* a-SiO2 with 4.1 F atoms/nm², etch step (*O)SiF3 + HF(g) + HF(g) → *OH + HF(g) + SiF4(g) (HF breaking the last Si-O back bond, with a second HF as the proton's relay; once the site has reacted with 1 HF), four-coordinate Si site, Si-F = 1.56/1.57/1.57 Å and Si-O = 1.61 Å in the initial state, 1.61 Å bond dissociates, 1.45 nm² periodic cell: RPBE//r²SCAN+rVV10 (remark: r2SCAN+rVV10 missed its lab check on barriers; one patch of a glass that a learned potential made; one site of one small amorphous model; the surface is metastable, as it has a lower form) activation barrier (from the adsorbed state) 0.72 eV, transition-state energy (relative to the separated reactants) 0.81 eV, reverse barrier (from the adsorbed products) 1.19 eV, overall barrier (largest rise from any state to a later one, desorption included) 0.81 eV
* Si(100)-2×1 with both atoms of every dimer capped by a single H, reaction Si-H* + Si2Cl6 → Si-Si(SiCl3)Cl2* + HCl (ligand exchange on a hydrogen-ended surface; SiCl3 = trichlorosilyl), 1.18 nm² supercell: ωB97M-V//r²SCAN+rVV10 (remark: not checked against measurements) activation barrier (from the adsorbed state) 2.10 eV, transition-state energy (relative to the separated reactants) 1.46 eV, reverse barrier (from the adsorbed products) 1.25 eV, overall barrier (largest rise from any state to a later one, desorption included) 2.10 eV